First-principles data

Q: What does binary-encounter-Bethe (BEB) theory on Hartree-Fock orbitals with an ωB97M-V threshold give for gaseous Al(CH2Ph)Cl2 (name: (benzyl)dichloroaluminium) (remark: not checked against measurements)?
A: The Maxwellian electron-impact ionization rate coefficient at T_e = 2 eV is 6.5e-16 m³/s, the Maxwellian electron-impact ionization rate coefficient at T_e = 3 eV is 4.9e-15 m³/s, the Maxwellian electron-impact ionization rate coefficient at T_e = 5 eV is 3.1e-14 m³/s and the Maxwellian electron-impact ionization rate coefficient at T_e = 10 eV is 1.6e-13 m³/s.

Q: What does binary-encounter-Bethe (BEB) theory on Hartree-Fock orbitals with an ωB97M-V threshold give for gaseous TaCl4(OSiMe3) (name: tetrachloro(trimethylsiloxo)tantalum) (remark: not checked against measurements; Hartree-Fock's electronic state may differ from DFT's)?
A: The Maxwellian electron-impact ionization rate coefficient at T_e = 2 eV is 3.3e-16 m³/s, the Maxwellian electron-impact ionization rate coefficient at T_e = 3 eV is 3.6e-15 m³/s, the Maxwellian electron-impact ionization rate coefficient at T_e = 5 eV is 2.9e-14 m³/s and the Maxwellian electron-impact ionization rate coefficient at T_e = 10 eV is 1.7e-13 m³/s.

Task: estimate the binary-encounter-Bethe (BEB) theory on Hartree-Fock orbitals with an ωB97M-V threshold result for gaseous RhCp(C2Me2) (name: (2-butyne)(cyclopentadienyl)rhodium) (remark: not checked against measurements; Hartree-Fock's electronic state may differ from DFT's).
Answer: Maxwellian electron-impact ionization rate coefficient at T_e = 2 eV 1.1e-15 m³/s, Maxwellian electron-impact ionization rate coefficient at T_e = 3 eV 7.2e-15 m³/s, Maxwellian electron-impact ionization rate coefficient at T_e = 5 eV 3.9e-14 m³/s and Maxwellian electron-impact ionization rate coefficient at T_e = 10 eV 1.9e-13 m³/s

Q: What does binary-encounter-Bethe (BEB) theory on Hartree-Fock orbitals with an ωB97M-V threshold give for gaseous Co(SiH3)(CO)2 (name: dicarbonyl(silyl)cobalt) (remark: not checked against measurements; its ionization threshold is unsure; Hartree-Fock's electronic state may differ from DFT's; a ground state's spin is unsure)?
A: The Maxwellian electron-impact ionization rate coefficient at T_e = 2 eV is 4.6e-16 m³/s, the Maxwellian electron-impact ionization rate coefficient at T_e = 3 eV is 3.1e-15 m³/s, the Maxwellian electron-impact ionization rate coefficient at T_e = 5 eV is 1.7e-14 m³/s and the Maxwellian electron-impact ionization rate coefficient at T_e = 10 eV is 8.4e-14 m³/s.